* elementary step CH3CCH2* + * → CH2CCH2* + H* on NiSi2(111) with Si termination: RPBE//rev-vdW-DF2 activation energy from the adsorbed reactant 1.17 eV
* the reaction RuH2(PF3)* → RuH2* + PF3* on Ru(0001): r2SCAN+rVV10//rev-vdW-DF2 (remark: the same calculation in rev-vdW-DF2 missed its lab check; an earlier saddle may be higher) activation energy from the adsorbed reactant 0.08 eV
* Al(CH3CH(CH2)CH3)2Cl* → Al(CH3CH(CH2)CH3)2* + Cl* on the Al/Ni-terminated NiAl(110) surface: optB88-vdW//rev-vdW-DF2 (remark: the same calculation in rev-vdW-DF2 missed its lab check; the saddle has no imaginary mode on a rigid slab) activation energy from the adsorbed reactant 0.33 eV, transition-state level on the energy profile, with the gas-phase reactant as zero -1.33 eV
* reaction CH2CCH2* → CH2C* + CH2* on Ni-terminated δ-Ni2Si(100) (axes b < a < c): RPBE//rev-vdW-DF2 activation energy from the adsorbed reactant 1.06 eV, transition-state level on the energy profile, with the gas-phase reactant as zero 0.18 eV
* dissociation of Al(Me-amd)I* into Al(Me-amd)* and I* on Al/Ir-terminated IrAl(110), Me-amd: N,N'-dimethylacetamidinate: r2SCAN+rVV10//rev-vdW-DF2 (remark: the same calculation in rev-vdW-DF2 missed its lab check) activation energy from the adsorbed reactant 0.10 eV
* SiO* → O* + Si* on Si-terminated PtSi(011) (b < a < c setting): optB88-vdW//rev-vdW-DF2 (remark: the same calculation in rev-vdW-DF2 missed its lab check) activation energy from the adsorbed reactant 1.14 eV, transition-state level on the energy profile, with the gas-phase reactant as zero -1.41 eV
* elementary step SiH2I2* → SiHI2* + H* on Si-terminated MoSi2(10-11) (hexagonal phase): RPBE//rev-vdW-DF2 (remark: the saddle is mainly another motion than the bond's breaking; further bonds break past the saddle; the reactant is unbound in this method, so this means little) activation energy from the adsorbed reactant 0.31 eV
* CHCHC(O)CHCCHC* dissociation into CCHCCHCO* and C2H2* on Ni(111): r2SCAN+rVV10//rev-vdW-DF2 (remark: the same calculation in rev-vdW-DF2 missed its lab check) activation energy from the adsorbed reactant 0.64 eV